DFT results

Compound  Symmetry  Case  Theory  Remark  Result
tetragonal Ba1 Cu1 F1 S1  P4/nmm  antisite F on the S sublattice  r²SCAN with HSE06 band edges  further charges may be stable  ε(+/-) − E<sub>v</sub> 1.39 eV; E<sub>c</sub> − ε(+/-) 1.37 eV
tetragonal As4 Be1 Mg1 Sn2(110) surface  I-4  top layer As, then MgSn, from the bulk band edges  r²SCAN+rVV10  -  conduction band minimum below the vacuum level 4.08 eV
rhombohedral As4 Ga4 Hg1 Se1  R3m  C-on-As substitution, 3a site, fractional coordinates 0, 0, 0.85, growth limit where the defect forms most readily  r²SCAN+rVV10 with HSE06 band edges  -  defect formation energy of the 0 charge state for E<sub>F</sub> at the valence band edge 3.00 eV; defect formation energy of the -1 charge state for E<sub>F</sub> at the valence band edge 3.02 eV
tetragonal Al3 Fe2(001) surface  I4/mmm  top layer Al, then Fe  DFT (r2SCAN)  -  surface relaxation Δz of the outer Al atoms (relative to the slab center, outward positive) -0.04 Å
Bi4SeS5  C2/m  Se vacancy  r²SCAN+rVV10 with HSE06 band edges  further charges may be stable  ZPL position for hole capture by a center of charge +1 0.72 eV; Franck–Condon shift for hole capture at charge +1 0.30 eV; average phonon energy for hole capture in charge state +1 16 meV; classical barrier for nonradiative hole capture in charge state +1 0.15 eV; luminescence band maximum for radiative capture of a hole by the defect with charge +1 0.42 eV; emission linewidth at 300 K for hole capture by the +1 charge state 0.30 eV
orthorhombic Rh1 Sc1 Si1  Pnma  -  DFT (r2SCAN)  -  formation energy from the elements -1.17 eV per atom
YAgBi2  P4/nmm  (100) surface, ending in YAgBi2 over YAgBi2  r²SCAN+rVV10  -  work function Φ 4.16 eV
rocksalt CaO  Fm-3m  migration of the Ca interstitial, ion charge: 2, path: the easiest  r²SCAN on a learned potential's paths  -  diffusion barrier 0.87 eV
tetragonal ordered Hg<sub>0.5</sub>Cd<sub>0.25</sub>Zn<sub>0.25</sub>S  I-42m  neutral S vacancy defect, S-rich  DFT (r2SCAN)  -  defect formation energy without geometry optimisation 3.05 eV; variation of the total magnetic moment 0.0 μ_B
Mg<sub>0.257</sub>Cd<sub>0.743</sub>Te  F-43m  random-alloy phase  r²SCAN+rVV10  -  mean atomic volume 34.3 Å3/atom
Pt3Se4  R-3m  (0001) surface, ending in Se over Pt  r²SCAN+rVV10  -  work function Φ 5.19 eV
RbH2PO2  Pnma  (001) surface, ending in 2 H over Rb  DFT (r2SCAN)  -  surface energy σ 0.14 J/m2
monoclinic Br9 Rb1 Ti2  P2/c  -  r²SCAN+rVV10  -  NN Ti–Br separation 2.38 Å; NN Rb–Br separation 3.62 Å
Th2Zn17-type Y<sub>2</sub>Co<sub>17</sub>(10-11) surface  -  top layer a half layer of Co, then YCo<sub>2</sub>  DFT (r2SCAN)  -  direction-averaged surface stress (tensile positive) 1.5 N/m
bixbyite In2O3  Ia-3  Al on In's site, site 8a at 0 0 0  r²SCAN with HSE06 band edges  -  number of unpaired electrons (q = +2) 0.00; number of unpaired electrons (q = +1) 1; number of unpaired electrons (q = 0) 0.00
ullmannite-type IrSbSe(100) surface  -  top layer SbSe, then 2 Ir  DFT (r2SCAN)  -  surface relaxation Δz of the outer Se atoms (relative to the slab center, outward positive) -0.06 Å; surface relaxation Δz of the outer Sb atoms (relative to the slab center, outward positive) 0.02 Å